First-principles data

YSc2In2N5 in Cmcm | DFT (PBE) (remark: doubtful) | m_h* (harmonic average over directions): 0.601 mₑ
GaAl3N4 in P-43m, +5.4% shear strain between [001] and [110] | DFT (PBE) | m_h* (harmonic average over directions): 0.668 mₑ
TiRuTe (titanium ruthenium telluride) in F-43m, +3% (111) biaxial strain | DFT (PBEsol) | m_h* (harmonic average over directions): 0.577 mₑ | strain energy per atom: 22.87 meV per atom | mean in-plane normal stress in the tension-positive convention: 6.312 GPa
CuP2SbSe6 in P-31c | PBE+D3(BJ) (remark: doubtful) | m_h* (harmonic average over directions): 0.402 mₑ